HSE06 ΔSCF on r²SCAN geometries gives a Ga atom (neighbours O at 1.81, 1.85 and 1.85 Å; H at 1.62 Å; nearest metal Ga at 3.09 Å; 1.62 Å from the defect) at an O vacancy holding two H (charge 0; as two H on metals; the missing O was bonded to 3 Ga; nearest metals Ga at 1.8 Å, Ga at 2.1 Å, Ga at 2.2 Å, Ga at 3.1 Å and Zn at 3.4 Å) in Ga-Zn-O in the amorphous phase (Ga:Zn at. ratio 5:1) (remark: not checked against measurements; a learned potential made the glass) a ΔBE(Ga 2p) relative to the Ga mean in the defect-free film of -0.24 eV.